{"formula": "ScInCdSe3", "sg": "Cmcm", "xc": "MACE-MPA-0 (machine-learned potential)", "formation energy per atom [eV atom⁻¹]": -0.91}
{"formula": "Ta5Pt3", "sg": "Cmmm", "xc": "PBEsol", "formation energy per atom [eV atom⁻¹]": -0.47}
{"formula": "SrAg2Cu", "sg": "R3m", "xc": "r2SCAN+SOC", "formation energy per atom [eV atom⁻¹]": -0.10}
{"formula": "Sn2STe", "sg": "Pmn21", "xc": "PET-MAD-S 1.6 (machine-learned potential)", "remark": "doubtful: it includes the strain energy of another functional's geometry", "formation energy per atom [eV atom⁻¹]": -0.36}
{"formula": "LaCuGe3", "sg": "I4mm", "xc": "BEEF-vdW", "formation energy per atom [eV atom⁻¹]": -0.40}
{"formula": "V4MoC4", "sg": "I4/m", "xc": "r2SCAN+rVV10", "formation energy per atom [eV atom⁻¹]": -0.58}
{"formula": "HfZrB4", "sg": "P6/mmm", "xc": "RPA@r2SCAN", "formation energy per atom [eV atom⁻¹]": -1.05}
{"formula": "TaWAl2", "sg": "Pm", "xc": "PET-OMat-S (machine-learned potential)", "formation energy per atom [eV atom⁻¹]": -0.14}
{"formula": "PtSTe", "sg": "F-43m", "xc": "LAK", "remark": "doubtful: it includes the strain energy of another functional's geometry", "formation energy per atom [eV atom⁻¹]": -0.44}
{"formula": "VRuNiAu", "sg": "Pmmm", "xc": "RPA@PBEsol", "remark": "doubtful: it includes the strain energy of another functional's geometry", "formation energy per atom [eV atom⁻¹]": -0.06}
{"formula": "CaSnF6", "sg": "P312", "xc": "PBEsol+D3(BJ)", "formation energy per atom [eV atom⁻¹]": -3.09}
{"formula": "Ca6TiS8", "sg": "Fm-3m", "xc": "PBEsol", "formation energy per atom [eV atom⁻¹]": -2.02}
{"formula": "Cs4ClBr3", "sg": "Pm-3m", "xc": "PET-MAD-S 1.6 (machine-learned potential)", "formation energy per atom [eV atom⁻¹]": -2.15}
{"formula": "RuIrO4", "sg": "Cmmm", "xc": "TPSS", "remark": "doubtful: it includes the strain energy of another functional's geometry", "formation energy per atom [eV atom⁻¹]": -0.89}
{"formula": "Sc6YInO12", "sg": "R-3", "xc": "HSE06", "formation energy per atom [eV atom⁻¹]": -3.42}
{"formula": "B6Si", "sg": "R-3m", "measured": "B6Si (phase not stated): formation enthalpy -117 kJ/mol, or -0.173 eV/atom", "xc": "RPA@r2SCAN", "formation energy per atom [eV atom⁻¹]": 0.03}
{"formula": "YScSn2", "sg": "Amm2", "xc": "PBEsol", "formation energy per atom [eV atom⁻¹]": -0.75}
{"formula": "Ti4NiAg", "sg": "Cmmm", "xc": "HSE06", "formation energy per atom [eV atom⁻¹]": -0.09}
{"formula": "SrCd2F6", "sg": "P-31m", "xc": "SevenNet-0 (machine-learned potential)", "formation energy per atom [eV atom⁻¹]": -2.73}
{"formula": "Sr2PdAg", "sg": "R3m", "xc": "HSE06", "formation energy per atom [eV atom⁻¹]": -0.41}
{"formula": "Cd2HfO4", "sg": "Cmmm", "xc": "r²SCAN", "formation energy per atom [eV atom⁻¹]": -2.23}
{"formula": "CaLa2Al2", "sg": "Cmmm", "xc": "HSE06", "remark": "doubtful: it includes the strain energy of another functional's geometry", "formation energy per atom [eV atom⁻¹]": -0.33}
{"formula": "Pb2Sn2SeTe3", "sg": "R3m", "xc": "rev-vdW-DF2", "formation energy per atom [eV atom⁻¹]": -0.44}
{"formula": "CaLaPtCu", "sg": "P3m1", "xc": "optPBE-vdW", "formation energy per atom [eV atom⁻¹]": -0.66}